Simulation summary

Q: What does DFT-r2SCAN give for monoclinic intermetallic Fe2Pd8Au (#12)?
A: The ρλ figure of merit along the worst transport axis is 16.2 ×10⁻¹⁶ Ω m² and the transport spin polarization is 59 %.

Task: estimate the DFT-r2SCAN result for orthorhombic calcium iridium silicide Ca3Ir4Si4 (#71).
Answer: ρλ figure of merit along the worst transport axis 48.8 ×10⁻¹⁶ Ω m²

Q: What does DFT-r2SCAN give for tetragonal intermetallic Sc2IrSn (#123)?
A: The ρλ figure of merit along the worst transport axis is 18.5 ×10⁻¹⁶ Ω m².

Q: What does DFT-r2SCAN give for Sr2Pt3CuAl4 (P-4m2)?
A: The ρλ figure of merit along the worst transport axis is 29.2 ×10⁻¹⁶ Ω m².

Task: estimate the DFT-r2SCAN result for La2Ir4ZnSn3 (P-4m2).
Answer: ρλ figure of merit along the worst transport axis 23.1 ×10⁻¹⁶ Ω m²

Task: estimate the DFT-r2SCAN result for tetragonal magnesium platinum gallium boride Mg2Pt5GaB2 (#127).
Answer: ρλ figure of merit along the worst transport axis 24.7 ×10⁻¹⁶ Ω m²

Q: What does DFT-r2SCAN give for hexagonal chromium phosphide CrP (#187)?
A: The ρλ figure of merit along the worst transport axis is 12.0 ×10⁻¹⁶ Ω m².

Task: estimate the DFT-r2SCAN result for Mg4Ga2Al (P-1).
Answer: ρλ figure of merit along the worst transport axis 19.5 ×10⁻¹⁶ Ω m²

Q: What does DFT-r2SCAN give for tetragonal intermetallic Sc4Ir3Pt (#123)?
A: The ρλ figure of merit along the worst transport axis is 28.1 ×10⁻¹⁶ Ω m².

Task: estimate the DFT-r2SCAN result for SrF (Fddd).
Answer: ρλ figure of merit along the worst transport axis 83.5 ×10⁻¹⁶ Ω m²

Task: estimate the DFT-r2SCAN result for hexagonal intermetallic BaNi2In (#194).
Answer: ρλ figure of merit along the worst transport axis 49.7 ×10⁻¹⁶ Ω m²

Task: estimate the DFT-r2SCAN result for hexagonal magnesium manganese gallium carbide MgMn4GaC2 (#187).
Answer: ρλ figure of merit along the worst transport axis 31.9 ×10⁻¹⁶ Ω m²

Task: estimate the DFT-r2SCAN result for orthorhombic intermetallic Rh5Sn3 (#55).
Answer: ρλ figure of merit along the worst transport axis 24.8 ×10⁻¹⁶ Ω m²

Task: estimate the DFT-r2SCAN result for tetragonal intermetallic Ni5ZnGa4 (#123).
Answer: ρλ figure of merit along the worst transport axis 9.29 ×10⁻¹⁶ Ω m²

Task: estimate the DFT-r2SCAN result for monoclinic intermetallic MgAg6Au5 (#12).
Answer: ρλ figure of merit along the worst transport axis 12.7 ×10⁻¹⁶ Ω m²

Q: What does DFT-r2SCAN give for orthorhombic intermetallic EuAuIn2 (#63)?
A: The ρλ figure of merit along the worst transport axis is 28.3 ×10⁻¹⁶ Ω m² and the transport spin polarization is -31 %.

Task: estimate the DFT-r2SCAN result for monoclinic intermetallic SrGa4Sn2 (#15).
Answer: ρλ figure of merit along the worst transport axis 58.0 ×10⁻¹⁶ Ω m²

Q: What does DFT-r2SCAN give for Ti2Nb (Pmmn)?
A: The ρλ figure of merit along the worst transport axis is 18.7 ×10⁻¹⁶ Ω m².

Task: estimate the DFT-r2SCAN result for ZrNiSi (Pnma).
Answer: ρλ figure of merit along the worst transport axis 127 ×10⁻¹⁶ Ω m²

Q: What does DFT-r2SCAN give for hexagonal intermetallic Zr3Ti (#194)?
A: The ρλ figure of merit along the worst transport axis is 16.5 ×10⁻¹⁶ Ω m².

Task: estimate the DFT-r2SCAN result for orthorhombic intermetallic Y2ScRu2 (#71).
Answer: ρλ figure of merit along the worst transport axis 20.0 ×10⁻¹⁶ Ω m²

Q: What does r2SCAN+rVV10 give for trigonal Nb2Se2Te4V (#156)?
A: The ρλ figure of merit along the worst transport axis is 161 ×10⁻¹⁶ Ω m² and the transport spin polarization is -7 %.

Q: What does DFT-r2SCAN give for Sc2ZrRh (Imm2)?
A: The ρλ figure of merit along the worst transport axis is 18.2 ×10⁻¹⁶ Ω m².

Task: estimate the DFT-r2SCAN result for tetragonal intermetallic YSc2Mg5 (#139).
Answer: ρλ figure of merit along the worst transport axis 24.0 ×10⁻¹⁶ Ω m² and transport spin polarization 9 %

Task: estimate the DFT-r2SCAN result for ZrTiPd4 (Cmcm).
Answer: ρλ figure of merit along the worst transport axis 26.2 ×10⁻¹⁶ Ω m²

Q: What does r2SCAN+rVV10 give for tetragonal intermetallic CaLa3Bi2 (#115)?
A: The ρλ figure of merit along the worst transport axis is 929 ×10⁻¹⁶ Ω m².

Task: estimate the DFT-r2SCAN result for orthorhombic intermetallic Ba2RhAg (#38).
Answer: ρλ figure of merit along the worst transport axis 182 ×10⁻¹⁶ Ω m²

Task: estimate the DFT-r2SCAN result for Ba3Au2Al4 (C2/m).
Answer: ρλ figure of merit along the worst transport axis 50.5 ×10⁻¹⁶ Ω m²

Q: What does DFT-r2SCAN give for tetragonal intermetallic Sr2AgZn (#123)?
A: The ρλ figure of merit along the worst transport axis is 12.8 ×10⁻¹⁶ Ω m².

Task: estimate the r2SCAN+rVV10 result for orthorhombic copper selenide CuSe (#63).
Answer: ρλ figure of merit along the worst transport axis 29.2 ×10⁻¹⁶ Ω m²

Q: What does DFT-r2SCAN give for orthorhombic intermetallic ZrTiPt (#74)?
A: The ρλ figure of merit along the worst transport axis is 21.5 ×10⁻¹⁶ Ω m².

Q: What does DFT-r2SCAN give for orthorhombic intermetallic CoNi3 (#25)?
A: The ρλ figure of merit along the worst transport axis is 7.01 ×10⁻¹⁶ Ω m² and the transport spin polarization is 57 %.